First-principles data

Crystal & Space group & Case & Functional & Remark & Result \\
\hline
TiAl & P4/mmm & antisite disorder, long-range order parameter 0.90, where 1 is ordered and 0 random & r2SCAN on PBEsol geometries & - & density of states at the Fermi level 0.77 states/(eV atom); total energy per atom referenced to the perfect lattice 0.031 eV/atom \\
tantalum mononitride (TaN) & #187 & freestanding (11$\bar{2}$0) thin film (t = 1.76 nm), 12 atomic layers, 300 K, current along [0001], by projection on atomic spheres & r2SCAN meta-GGA & magnetic here, unlike the bulk, perhaps spuriously & ballistic conductance projected onto layer 1 from the top (Ta + N), normalized to the total 26.5 %; ballistic conductance projected onto layer 2 from the top (Ta + N), normalized to the total 12.5 %; ballistic conductance projected onto layer 3 from the top (Ta + N), normalized to the total 5.0 %; ballistic conductance projected onto layer 4 from the top (Ta + N), normalized to the total 2.4 %; ballistic conductance projected onto layer 5 from the top (Ta + N), normalized to the total 2.2 %; ballistic conductance projected onto layer 6 from the top (Ta + N), normalized to the total 1.3 % \\
Ir(111), with a quarter layer of O in fcc hollows (2×2) & - & surface O atom (bonded to Ir, and to C and Al of the adsorbate; 0.9 Å above the adsorbate-free surface's top heavy atom) beside reacted AlHMe2 (split into CH3Al (on Ir and O), H (on Ir) and CH3 (on O)), coverage 0.98 per nm² & RPBE ΔSCF on r2SCAN+rVV10 geometries & its lab check passed, but had no case like this; other products may be lower & O 1s BE (vs. E$_F$, one-point calibration to experiment) 531.17 eV \\
α-cristobalite SiO$_2$(101) slab bearing 4.9 single silanols (≡Si-OH) per square nanometer of surface & - & band of the C-O stretch of CO bonded to Mo (the lower in wavenumber of 2 such; 4 modes per cell) at the reacting site after the step Mo(CO)6 → Mo(CO)5* + CO, 1.6 nm² cell & GGA-PBEsol & such values missed their lab check in r2SCAN+rVV10; the product may have lower forms & harmonic vibrational frequency (intensity-weighted average) 1961 cm^-1 \\
bare W(110) surface & - & reaction Ta(NtBu)(NMe2)3 → Ta(NtBu)(NMe2)2* + NMe2* (Ta(NtBu)(NMe2)3 = (tert-butylimido)tris(dimethylamido)tantalum), 1.13 nm² cell & rev-vdW-DF2//r2SCAN+rVV10 & not checked against measurements & ΔE, separated reactants → adsorbed products -4.29 eV \\
the reaction Si2H6* → SiH3SiH2* + H* on Si-terminated tetragonal MoSi2(112) precovered with 16.9 Si per nm² & - & 1.24 nm² cell & rev-vdW-DF2 & this method missed its lab check on clean surfaces' barriers; the layer has a lower arrangement that the search missed; the surface itself rearranges; counts from the reactant's rearranged layer; it binds differently on the clean surface & change in apparent activation energy relative to the clean surface, both measured from the gas phase -0.13 eV \\
an isolated pair of neutral N and Co atoms & - & lowest electronic state found, relative to the separate atoms & scalar-relativistic MP2 & not checked against measurements & interatomic potential energy U(r) at r = 0.125 Å 9227.4 eV; interatomic potential energy U(r) at r = 0.15 Å 6692.0 eV; interatomic potential energy U(r) at r = 0.2 Å 3802.2 eV; interatomic potential energy U(r) at r = 0.25 Å 2339.9 eV; interatomic potential energy U(r) at r = 0.3 Å 1541.5 eV; interatomic potential energy U(r) at r = 0.35 Å 1070.7 eV \\
TiSi2 & Fddd & Hf on Si's site, with a the shortest axis and c the longest & PBEsol + defect scattering theory & not checked against measurements & direction-averaged residual resistivity per atomic percent in the dilute limit 31.9 μΩ cm per at.% \\
third transition state in the aqueous cleavage of the Ge-Ge bond of Ge(OH)3-GeH3 (a cluster model of germanium) by F⁻ & - & 3 further explicit waters, etchant at 1 mol/L, associative path; at this point: H transfer & ωB97M-V/SMD//B3LYP-D4 & - & central Ge atomic charge (IAO) 1.79 e; q$_{IAO}$(leaving Ge) -0.11 e \\
YNiGa & Pnma & r2SCAN structure, axes b < a < c & r2SCAN + Boltzmann transport with a constant mean free path & this method missed its lab check; a component's sign depends on the scattering that is assumed & low-field ordinary Hall constant at 295 K for a field applied along the a direction (positive if hole-like) -1.69 ×10⁻¹⁰ m³/C; normal Hall coefficient at 295 K (low field along b, negative for n-type conduction) -6.03 ×10⁻¹⁰ m³/C; low-field ordinary R$_H$ (295 K, H ∥ c) -0.607 ×10⁻¹⁰ m³/C; direction-averaged ordinary low-field Hall coefficient R$_H$ at 295 K (negative for electrons) -2.78 ×10⁻¹⁰ m³/C \\
wurtzite ZnO with In on 12.5% of the cation sites and compensating vacancies on 6.25% of the cation sites & - & stress-free, one quasi-random Zn39In6O48 cell, single domain & GGA-PBEsol & the same calculation in r2SCAN+rVV10 missed its lab check; the gap is narrow, which makes responses unsure & piezoelectric charge constant d33 16.8 pm/V; piezoelectric charge constant d31 -7.0 pm/V; piezoelectric charge constant d15 -11.6 pm/V; d$_{33}$,f of a substrate-clamped film along the c axis 9.09 pm/V \\
Fe_Pt defect in a free-standing 1T-PtSe$_2$ monolayer & - & - & r2SCAN+rVV10 + spin-orbit coupling & such values missed their lab check & (+1/0) level relative to the valence band maximum -0.28 eV; (+1/0) level's depth below the conduction band minimum 1.68 eV; (+1/0) charge transition level relative to the vacuum level -6.03 eV; (0/-1) level relative to the valence band maximum 1.06 eV; (0/-1) level's depth below the conduction band minimum 0.33 eV; (0/-1) charge transition level relative to the vacuum level -4.69 eV \\